{"formula": "Cd2WMoN4", "sg": "P-6m2", "xc": "AM05", "formation enthalpy [eV per atom]": -0.4}
{"formula": "Pb2TiSnO6", "sg": "Pmm2", "xc": "B3LYP+SOC", "calculated VBM–CBM gap [eV]": 3.7}
{"formula": "SbS", "sg": "F-43m", "xc": "rVV10", "volume per atom [Å³/atom]": 33}
{"formula": "Yb2CN2Cl2", "sg": "C2/m", "xc": "DFT (r2SCAN)", "remark": "4f levels left out", "harmonic average of the effective mass of holes over crystal directions [m0]": 1.482, "Hill-averaged shear modulus G_H [GPa]": 29.15, "polycrystalline Young's modulus (Hill) [GPa]": 76.04, "Poisson's ratio ν_H in the Hill approximation": 0.304, "aggregate compressional wave velocity V_P [km s⁻¹]": 4.054}
{"formula": "VRhAuZn", "sg": "I-4m2", "xc": "DFT-LDA", "magnetic moment per atom [μB per atom]": 0.3}
{"formula": "zinc-blende AlP", "sg": "F-43m", "xc": "DFT (PBEsol)", "ε_s": 11, "measured": "static permittivity = 9.6 (cubic)"}
{"formula": "Hg2STe", "sg": "Pmc2_1", "xc": "DFT (PBEsol)", "volume per atom [Å³/atom]": 30}
{"formula": "GeBi2Sb2S7", "sg": "P-3m1", "xc": "r²SCAN+rVV10", "volume per atom [Å³/atom]": 24}
{"formula": "Cu2CaGeTe4", "sg": "C2", "xc": "GAM", "remark": "doubtful: it includes the strain energy of another functional's geometry", "total-energy difference E − E(ordered I-42m) [meV per atom]": 35.20}
{"formula": "Mg3NbAu4", "sg": "P4/mmm", "xc": "hybrid DFT (HSE06)", "volume per atom [Å³/atom]": 17}
{"formula": "Ta4VW", "sg": "C2/m", "case": "+2.25% shear strain between [010] and [001]", "xc": "PET-OMAD-S (machine-learned potential)", "energy difference ΔE with respect to the unstrained lattice [meV per atom]": 0.812, "shear component of the stress tensor [GPa]": 0.694}
{"formula": "LaPd4Ag", "sg": "F-43m", "xc": "DFT (r2SCAN)", "volume per atom [Å³/atom]": 18}
{"formula": "CuAl2NSe2", "sg": "I-4m2", "xc": "PET-MAD-S 1.6 (machine-learned potential)", "C44 [GPa]": 52.05, "Poisson's ratio ν_H in the Hill approximation": 0.306, "aggregate compressional wave velocity V_P [km s⁻¹]": 5.904, "polycrystalline shear wave velocity [km s⁻¹]": 3.122, "Debye temperature (elastic) [K]": 404.3}
{"formula": "Zr4Ti3Al5V4", "sg": "I4mm", "xc": "DFT (r2SCAN)", "DOS near E_F (about ±0.4 eV) [states/eV per atom]": 0.953}
{"formula": "ZrCo3Ge2Si2", "sg": "Pm", "xc": "hybrid DFT (HSE06)", "remark": "doubtful: it relaxed to a cell whose proportions differ from the given one's by over 8%", "Debye temperature (elastic) [K]": 386.6}
{"formula": "Hf4CO", "sg": "Imma", "xc": "hybrid DFT (HSE06)", "calculated VBM–CBM gap [eV]": 0.0}